Calculations on an isolated slab with 6 metal-atom layers built from bulk P42/nmc Hf0.5Zr0.5O2 in the (110) orientation (indices on the 3.6×3.6×5.2 Å cell, Hf/Zr in alternate planes, per face and 26 Å² cell 1 × (3 O swapped for 2 N)) with r2SCAN+rVV10 (remark: not checked against measurements; it may have no barrier to the lower form; only metastable) yield a relaxation of the metal-layer spacing d_1,2 compared with the bulk crystal (first layer on the side with the higher vacuum energy level) of -2.8 %, a relaxation of the metal-layer spacing d_2,3 compared with the bulk crystal (first layer on the side with the higher vacuum energy level) of 0.7 %, a relaxation of the metal-layer spacing d_3,4 compared with the bulk crystal (first layer on the side with the higher vacuum energy level) of 0.2 %, a relaxation of the metal-layer spacing d_4,5 compared with the bulk crystal (first layer on the side with the higher vacuum energy level) of 0.1 % and a relaxation of the metal-layer spacing d_5,6 compared with the bulk crystal (first layer on the side with the higher vacuum energy level) of -8.4 %.